Computed values

hybrid DFT (HSE06) run on tetragonal ScAgTl₂F₆ (I4/m) finished: unit-cell edge length a = 6.253 Å, lattice parameter c = 9.017 Å
MS1 run on orthorhombic CuGe₂P₃ (Imm2) finished: density of states within about 0.2 eV of the Fermi energy = 0.031 states/eV per atom
DFT (r2SCAN) run on (11-20)-oriented rhombohedral Fe₃Ga₂ surface (R-3m), 6.1 Å film finished: workfunction = 4.7 eV
r2SCAN+SOC run on monoclinic Sc₂Rh₄ZnIn (C2/m) finished: density of states within about 0.4 eV of the Fermi energy = 0.332 states/eV per atom
DFT (r2SCAN) run on Al2In2PAsSb2 (Amm2) finished: bulk modulus B = 59 GPa
hybrid DFT (HSE06) run on BiSeBr (bismuth selenide bromide), free-standing 2D crystal finished: calculated largest gap near E_F = 2.260 eV, calculated E_gap (HOMO-LUMO) = 2.260 eV
DFT (r2SCAN) run on barite (barium sulphate), (001) face, 10.7 Å film finished: specific surface energy = 0.4 J m⁻²
hybrid DFT (HSE06) run on Cu2Te2O5Cl2 (P-4), F substituting for Cl, 1 in 8 (remark: not the ground state) finished: calculated largest gap near E_F = 3.103 eV, calculated E_gap (HOMO-LUMO) = 3.103 eV, net spin magnetization integrated over the cell = 8 μ_B, maximum local spin moment = 0.772 μ_B